First-principles data

rev-vdW-DF2//r²SCAN+rVV10 run on OH-terminated amorphous SiO2 (4.1 OH nm⁻²), reaction O-H* + O-Al(NMe2)2* → (O)2Al(NMe2)* + HNMe2 (later ligand exchange; following O-H* + Al(NMe2)3 → O-Al(NMe2)2* + HNMe2; the grafted Al is bonded to one O and one OH of the surface), simulation cell of area 1.45 nm² (remark: r2SCAN+rVV10 missed its lab check on barriers; may be largely strain; one patch of a glass that a learned potential made) finished: forward energy barrier from the beginning of the minimum-energy path = 0.17 eV, backward activation energy from the adsorbed product complex = 0.61 eV